Calculations on Al on the Si site at the (114)[1$\bar{1}$0] symmetric tilt grain boundary in C11b MoSi$_{2}$ (1 solute atom per 0.81 nm²) with RPBE (remark: not checked against measurements) yield a minimum segregation energy over all sites, relative to a substitutional site in bulk MoSi$_{2}$ (negative if bound) of -0.08 eV.
Calculations on P substituting for Mo at the coincidence interface of tetragonal MoSi$_{2}$(110) with N-terminated TiN(111) (interfacial solute density of one atom per 0.71 nm², 4:9 surface cells in coincidence at 0.1°, TiN side strained by 0.9% and 0.6%) with RPBE (remark: not checked against measurements; an idealized interface, with no sites tried inside the TiN; the solute relaxes over 1 Å off that site) yield a minimum segregation energy over all sites, relative to a substitutional site in bulk MoSi$_{2}$ (negative if bound) of -4.69 eV.